Simulation summary

r2SCAN gives Mg4Pd3Sn8 (P-4m2) an average Bader volume per Mg atom of 7.0 Å³, an average Bader volume per Pd atom of 23.9 Å³ and an average Bader volume per Sn atom of 30.3 Å³.

r2SCAN gives Sc4AuZn3 (P4/mmm) an average Bader volume per Sc atom of 11.9 Å³, an average Bader volume per Au atom of 30.7 Å³ and an average Bader volume per Zn atom of 23.6 Å³.

r2SCAN+rVV10 gives Ti3AsTe3 (P63/m) an average Bader volume per Ti atom of 11.0 Å³, an average Bader volume per As atom of 24.9 Å³ and an average Bader volume per Te atom of 36.4 Å³.

r2SCAN predicts that LaTi2Ni2 (I4/mmm) has an average Bader volume per La atom of 22.7 Å³, an average Bader volume per Ti atom of 12.4 Å³ and an average Bader volume per Ni atom of 21.8 Å³.

r2SCAN gives Y2MgRu3 (P63/mmc) an average Bader volume per Y atom of 15.7 Å³, an average Bader volume per Mg atom of 5.9 Å³ and an average Bader volume per Ru atom of 24.9 Å³.

r2SCAN gives PdGeF6 (R-3) an average Bader volume per Pd atom of 14.7 Å³, an average Bader volume per Ge atom of 5.4 Å³ and an average Bader volume per F atom of 13.3 Å³.

r2SCAN predicts that La5MgIr3O16 (P-1) has an average Bader volume per La atom of 17.6 Å³, an average Bader volume per Mg atom of 4.5 Å³, an average Bader volume per Ir atom of 10.8 Å³ and an average Bader volume per O atom of 12.2 Å³.

r2SCAN gives Ti2Rh5Sn (Pbam) an average Bader volume per Ti atom of 9.2 Å³, an average Bader volume per Rh atom of 16.8 Å³ and an average Bader volume per Sn atom of 15.8 Å³.

r2SCAN predicts that MoRu5 (Cm) has an average Bader volume per Mo atom of 12.7 Å³ and an average Bader volume per Ru atom of 14.0 Å³.

r2SCAN+rVV10 predicts that ThPo2I2 (C2/m) has an average Bader volume per Th atom of 23.4 Å³, an average Bader volume per Po atom of 44.7 Å³ and an average Bader volume per I atom of 45.6 Å³.

r2SCAN predicts that BaTiP2S8 (P-3) has an average Bader volume per Ba atom of 27.0 Å³, an average Bader volume per Ti atom of 9.1 Å³, an average Bader volume per P atom of 10.5 Å³ and an average Bader volume per S atom of 26.2 Å³.

r2SCAN+rVV10 gives Y6C2Bi3 (I4/mmm) an average Bader volume per Y atom of 17.0 Å³, an average Bader volume per C atom of 21.0 Å³ and an average Bader volume per Bi atom of 47.9 Å³.

r2SCAN predicts that La2Ag2Zn3 (C2/m) has an average Bader volume per La atom of 24.0 Å³, an average Bader volume per Ag atom of 24.0 Å³ and an average Bader volume per Zn atom of 19.0 Å³.

r2SCAN gives MgAg7Al4 (P-3m1) an average Bader volume per Mg atom of 5.6 Å³, an average Bader volume per Ag atom of 20.7 Å³ and an average Bader volume per Al atom of 12.1 Å³.

r2SCAN predicts that La2RhIr3Sn4 (P-4m2) has an average Bader volume per La atom of 22.1 Å³, an average Bader volume per Rh atom of 21.2 Å³, an average Bader volume per Ir atom of 25.6 Å³ and an average Bader volume per Sn atom of 19.2 Å³.

r2SCAN predicts that Ca3MoN3 (P63/m) has an average Bader volume per Ca atom of 14.1 Å³, an average Bader volume per Mo atom of 21.2 Å³ and an average Bader volume per N atom of 19.2 Å³.

r2SCAN predicts that CaMgIn6 (P4/mmm) has an average Bader volume per Ca atom of 14.6 Å³, an average Bader volume per Mg atom of 8.3 Å³ and an average Bader volume per In atom of 29.6 Å³.

r2SCAN+rVV10 predicts that empressite (AgTe) has an average Bader volume per Ag atom of 20.5 Å³ and an average Bader volume per Te atom of 31.3 Å³.

r2SCAN predicts that Y6Co2Au (Immm) has an average Bader volume per Y atom of 21.2 Å³, an average Bader volume per Co atom of 26.1 Å³ and an average Bader volume per Au atom of 42.2 Å³.

r2SCAN gives Sr2PtRhN2 (Pmmm) an average Bader volume per Sr atom of 17.5 Å³, an average Bader volume per Pt atom of 26.1 Å³, an average Bader volume per Rh atom of 24.6 Å³ and an average Bader volume per N atom of 12.9 Å³.

r2SCAN gives CoNi2Pd3 (Pmmn) an average Bader volume per Co atom of 11.3 Å³, an average Bader volume per Ni atom of 11.5 Å³ and an average Bader volume per Pd atom of 14.9 Å³.

r2SCAN+rVV10 predicts that Ag2HgSeI2 (Cmc21) has an average Bader volume per Ag atom of 24.5 Å³, an average Bader volume per Hg atom of 26.7 Å³, an average Bader volume per Se atom of 29.4 Å³ and an average Bader volume per I atom of 42.8 Å³.

r2SCAN predicts that MgInSi (P21/m) has an average Bader volume per Mg atom of 7.0 Å³, an average Bader volume per In atom of 30.9 Å³ and an average Bader volume per Si atom of 28.0 Å³.

r2SCAN gives Y6O5F8 (P21/c) an average Bader volume per Y atom of 12.2 Å³, an average Bader volume per O atom of 14.1 Å³ and an average Bader volume per F atom of 13.1 Å³.